Computed values

Task: estimate the r²SCAN result for a sodium nickel oxide(010) slab (P21/c) (4.5-Å-thick slab).
Answer: magnetization M 0.2 μB/atom